Simulation summary

1. amorphous SiO2 of ordinary density, built by bond switching, reaction Si-O + H2 → Si-H + H-O of one molecule with one Si-O bond, at one 1.62 Å bond picked for a low transition state, with the attacked Si bonded to 4 O, and the leaving O to 2 Si at an angle of 122° to the bond, in the product: r²SCAN+rVV10 (remark: the glass is a bond-switching model; the attacked bond doesn't fully break) Si···O separation of the attacked centre and the leaving atom 1.92 Å, separation between the Si under attack and the incoming molecule's attacking H 1.49 Å, d(H_attacking–H_transferred) 2.20 Å, distance between the leaving-group oxygen and the transferring hydrogen 0.99 Å
2. amorphous Ta2O5 sandwiched between TiN(001) electrodes with 5.2 additional O atoms/nm², added O atom (bonded to 2 Ti at 1.81 to 1.82 Å with an angle of 102°; 1.8 Å into the amorphous Ta2O5 from the electrode's outer plane) at interstitial O (1.8 Å into the amorphous Ta2O5 from the electrode's outer plane) in a stack: PBEsol ΔSCF on r²SCAN geometries (remark: atoms' shifts narrowly missed their lab check; one small model of the interface; includes a wider rearrangement of the stack; atoms move off their sites; the oxide's binding energies are probably too high) O 1s BE (vs. E_F, calibrated to one measured line) 529.56 eV
3. Si DB backed by three Si atoms near the Si(001)/Al2O3 interface, 0.9 Å into the Si from interface 1, the upper (001) face of Si against Al2O3, total charge 0, reaction: Si-H + NH3 → Si-NH2 + H2: r²SCAN (remark: one path at one site in one model; an end point may not be fully relaxed; the path dips below its start; not checked against measurements) initial state (IS) energy with the noninteracting neutral passivated defect and NH3 gas molecule as the reference 0.73 eV
4. freestanding (110)-oriented film of TiO2 in the α-PbO2 structure (Pbcn, 4 cation layers thick), 2 adsorbed HF per face per 35 Å² surface unit cell, indices based on a 4.5 × 5.5 × 4.9 Å unit cell: one-shot HSE06 on r²SCAN+rVV10 orbitals and geometries (remark: not checked against measurements) specific surface energy (mean of both faces, relative to the crystal and free HF at 0 K) -0.50 J m⁻², [E(slab + n HF) − E(bare slab) − n E(HF)]/n -1.632 eV
5. pentatitanium trisilicide (P63/mcm), carbon–vacancy defect pair (C_{i}–V_{Ti}), Ti vacancy at the 6g site: LAK + defect scattering theory (remark: not checked against measurements; only the initial slope, as a whole at.% may add far less; probably only metastable against splitting into two defects) isotropic average of the dilute-limit defect resistivity per at.% 104 μΩ cm per at.%
6. a shorted capacitor of polar (Pca21) Hf0.5Zr0.5O2 (001) between Hf-ended HfN(111) electrodes, 8 cation planes thick, ordered alloy, rock-salt HfN strained to fit the film, abrupt single-domain model, polarization counted from cubic fluorite, polarized from bottom to top, with one O moved from the film's outermost layer into the electrode at the top interface, one per 79 Å², neutral cell, planes counted from the interface that the polarization points away from: r²SCAN+rVV10 (remark: not checked against measurements; the electrode is strained by up to 5.3%; the film became distorted at an interface) mean net Bader charge on the cations of cation layer 1 2.26 e, mean net Bader charge on the cations of cation layer 2 2.67 e, mean net Bader charge on the cations of cation layer 3 2.67 e, mean net Bader charge on the cations of cation layer 4 2.67 e, mean net Bader charge on the cations of cation layer 5 2.67 e, mean net Bader charge on the cations of cation layer 6 2.64 e
7. hexagonal lanthanum sesquioxide (P-3m1), silicon–strontium defect pair (Si_{La}–Sr_{La}), charge +1, spin 1/2, about C1 symmetry, nucleus: Sr with 6 O at 2.40 to 2.78 Å, part of the defect, 5.51 Å from the atom with the most spin: HSE (remark: a lower, rearranged state exists; the isotropic part lacks core polarization) isotropic HFC of ⁸⁷Sr 0.09 MHz, axial hyperfine constant b(⁸⁷Sr) (with A∥ = a + 2b) -0.04 MHz
8. rutile magnesium difluoride (P42/mnm), manganese dopant on a magnesium site (Mn_{Mg}): DD-RSH-CAM (remark: this method missed its lab check on levels) emission linewidth at 300 K for electron capture by the +1 charge state 1.11 eV
9. reaction Ni(CH3C(O)CHC(CH2)O)* → Ni* + CH3C(O)CHC(CH2)O* on Ni/Si-terminated NiSi(010) (axes b < a < c): harmonic transition-state theory on RPBE//rev-vdW-DF2 log10(k_1/s⁻¹), forward step, T = 200 °C 12.9, log10(k_1/s⁻¹), forward step, T = 300 °C 13.1, log10(k_1/s⁻¹), forward step, T = 400 °C 13.1, log10 of the reverse rate coefficient in s⁻¹ per surface site at 300 °C, for unit coverages of the reacting species 6.6
10. wurtzite AlN (P63mc), C on N's site next to S on N's site, charge +1, spin 1/2, about Cs symmetry: HSE total spin-up minus spin-down population of the Al atoms 0.14 electrons, total spin-up minus spin-down population of the C atoms 0.64 electrons, total spin-up minus spin-down population of the N atoms 0.15 electrons, total spin-up minus spin-down population of the S atoms 0.07 electrons
11. 3-layer stack of α-In2Se3-type Ga2Se3 (fourfold side up) in AcBbA BaCcB CbAaC stacking, atomic planes listed from the bottom, A/B/C for anions and a/b/c for cations: rev-vdW-DF2 (remark: not checked against measurements; rough, as the gap is nearly or fully closed) VBM energy with the top-side vacuum level set to zero -4.101 eV, CB edge position vs. top vacuum level -4.220 eV
12. one Si atom on free-standing graphene with a six-atom hole (one ring): rev-vdW-DF2 on r²SCAN+rVV10 geometries (remark: r2SCAN+rVV10 missed the one such barrier measured; the top is no saddle, but the path's highest minimum; only between two bound sites, not for getting free; leaving the opening costs more; partly strain, at r2SCAN+rVV10's lattice constant) activation energy for crossing the sheet from the site where it lands 0.00 eV